Simulation summary

## Cu6SnGe (Pmm2), +1.6% uniaxial strain along [010]
DFT-PBE results
density of states within about 0.2 eV of the Fermi level: 0.262 states/eV per atom
energy relative to the unstrained cell: 0.722 meV/atom
uniaxial stress, positive in tension: 1.021 GPa

## Mn6AlIn (Pm-3)
DFT-PBEsol results
net magnetic moment: 0.43 μB/atom

## TiMo2Si2C5 (R3m)
DFT-PBE results
lattice constant a: 3.178 Å
lattice constant c: 40.89 Å
density: 4.959 g/cm³
mean distance to the nearest neighbour: 1.946 Å
shortest distance from Ti to its first shell of neighbours: 1.982 Å
longest distance from Ti to its first shell of neighbours: 2.122 Å

## Mg2PbBr6, two-dimensional (2D) nanosheet
PW91 results
ionization energy: 6.93 eV